{"compound": "MgCdHg₂S₄", "space_group": "Pm", "method": "AM05", "remark": "doubtful", "direction-averaged optical dielectric constant": 7.253, "n_avg (long-wavelength limit, mean over directions)": 2.693}
{"compound": "Mg3Zn4S7", "space_group": "R3m", "method": "PET-OMat-S (machine-learned potential)", "arithmetic mean of the Voigt and Reuss shear moduli [GPa]": 25.63, "Young's modulus (Voigt–Reuss–Hill average) [GPa]": 67.62, "stiffness matrix element C11 [GPa]": 104.3, "stiffness matrix element C12 [GPa]": 43.98, "stiffness matrix element C13 [GPa]": 37.07, "stiffness matrix element C33 [GPa]": 115.7}
{"compound": "Cu₂Sc₂STe₃", "space_group": "C2", "method": "DFT (r2SCAN)", "D_calc [g/cm³]": 5.614, "average nearest-neighbor distance ⟨dNN⟩ [Å]": 2.463, "lattice parameter a [Å]": 13.77, "lattice parameter b [Å]": 4.421, "c [Å]": 6.436, "angle β between the conventional lattice vectors a and c [°]": 107.5}
{"compound": "Cu₃Zn", "space_group": "P4/mmm", "method": "DFT (r2SCAN)", "electrical resistivity at 300 K [uOhm cm]": 3}
{"compound": "LiScSSe", "space_group": "P3m1", "method": "WC", "atomic volume [Å³/atom]": 21}
{"compound": "LiYNiSi", "space_group": "F4̄3m", "method": "DFT (LDA)", "remark": "without LO-TO splitting", "top zone-centre optical mode [1/cm]": 410}
{"compound": "Hf5Cr", "space_group": "P4/mmm", "method": "AM05", "remark": "doubtful: it includes the strain energy of another functional's geometry", "enthalpy of formation [eV/atom]": 0.2}
{"compound": "YMnPb", "space_group": "P63/mmc", "method": "DFT-PBEsol", "magnetic moment [μB per atom]": 1.0}
{"compound": "Co5Al", "space_group": "Cmmm", "method": "PBEsol+DMFT", "calculated band gap [eV]": 0.0}
{"compound": "TiVSeTe₃", "space_group": "P3m1", "method": "DFT (LDA)", "enthalpy of formation [eV/atom]": -0.5}
{"compound": "MgCdHg₃Se₅", "space_group": "R3m", "method": "DFT (r2SCAN)", "atomic volume [Å³/atom]": 29}
{"compound": "Ti₂W₂C₃", "space_group": "I4/mmm", "method": "DFT (r2SCAN)", "N(E) within ~0.2 eV of EF [states/eV per atom]": 0.484}
{"compound": "Sn₂Zn₃Te₅", "space_group": "I4̄m2", "method": "BLYP", "remark": "doubtful: the gap is so narrow that the bands may be inverted", "harmonic mean of the directional hole effective masses [m_0]": 0.312}
{"compound": "Ti₂Cu₃Ag", "space_group": "P6̄m2", "method": "MS1", "enthalpy of formation [eV/atom]": -0.1}
{"compound": "Mg₃Zn₂S₄Te", "space_group": "P1", "method": "DFT (LDA)", "enthalpy of formation [eV/atom]": -1.1}
{"compound": "ordered Mg₀.₅Zn₀.₅O", "space_group": "P6̄m2", "method": "HSE12", "calculated band gap [eV]": 3.5, "experiment": "Mg0.5Zn0.5O (alloy): band gap 4.5 eV (film)"}
{"compound": "Li2ZrGeN2O2", "space_group": "Pmm2", "method": "DFT-PBEsol", "remark": "doubtful", "direction-averaged optical dielectric constant": 6.625, "n_avg (long-wavelength limit, mean over directions)": 2.574}
{"compound": "Cs4ZnAsP", "space_group": "R3m", "method": "hybrid DFT (HSE06)", "atomic volume [Å³/atom]": 45}
{"compound": "SrTiO₃", "space_group": "P2₁/m", "method": "DFT (r2SCAN)", "lattice parameter a [Å]": 5.807, "lattice parameter b [Å]": 3.863, "c [Å]": 7.836, "D_calc [g/cm³]": 3.729, "average nearest-neighbor distance ⟨dNN⟩ [Å]": 1.951, "angle β between the conventional lattice vectors a and c [°]": 111.6, "experiment": "SrTiO3 (Pm-3m): density 5.13 g/cm³ (specific gravity)"}
{"compound": "CaAl₂Te₄", "space_group": "P4/nbm", "method": "HISS+SOC", "calculated band gap [eV]": 2.1}
{"compound": "CsRbH₂Po₂", "space_group": "Amm2", "method": "DFT (r2SCAN)", "lattice parameter a [Å]": 6.503, "lattice parameter b [Å]": 6.217, "c [Å]": 10.69, "D_calc [g/cm³]": 4.906, "average nearest-neighbor distance ⟨dNN⟩ [Å]": 2.412, "average distance from Rb to its 4 nearest neighbors [Å]": 3.286}
{"compound": "In₂Al₂As₃Bi", "space_group": "Amm2", "method": "DFT (r2SCAN)", "enthalpy of formation [eV/atom]": -0.3}
{"compound": "Ca₃ZnAl₃Ga₂", "space_group": "P6̄2m", "method": "DFT-PBEsol", "enthalpy of formation [eV/atom]": -0.4}
{"compound": "Ba₂NCl", "space_group": "R3̄m", "method": "PET-OMAD-S (machine-learned potential)", "enthalpy of formation [eV/atom]": -1.4}
{"compound": "TiZr₂S₃Se₃", "space_group": "P3m1", "method": "r2SCAN+D3(BJ)", "harmonic mean of the directional hole effective masses [m_0]": 0.227}
{"compound": "W₂TiSiC₄", "space_group": "P3m1", "system": "(0001) biaxial strain, ε = +2%", "method": "DFT-PBEsol", "lowest zone-centre optic mode frequency (negative when imaginary) [1/cm]": 64.89}
{"compound": "Sn₃ZnO₄", "space_group": "Amm2", "system": "(001) biaxial strain, ε = -3%", "method": "HSE06+D3", "distance from zinc to the furthest atom in its first coordination sphere [Å]": 2.009, "εzz (z normal to the (001) plane) [%]": 1.059}
{"compound": "SrMgZnGa₂", "space_group": "I4̄m2", "method": "PET-OMat-S (machine-learned potential)", "lowest zone-centre optic mode frequency (negative when imaginary) [1/cm]": 83.49}
{"compound": "V₂PtS₂Se₄", "space_group": "P3m1", "method": "hybrid DFT (HSE06)", "remark": "doubtful: it includes the strain energy of another functional's geometry", "enthalpy of formation [eV/atom]": -0.7}
{"compound": "In₆P₅As", "space_group": "Pmm2", "method": "hybrid DFT (HSE06)", "calculated direct band gap [eV]": 1.162}
{"compound": "Ba₂Ag", "space_group": "P3̄m1", "method": "hybrid DFT (HSE06)", "remark": "without LO-TO splitting", "top zone-centre optical mode [1/cm]": 86}
{"compound": "LiYTeSe", "space_group": "R3m", "method": "TASK", "calculated direct band gap [eV]": 3.273}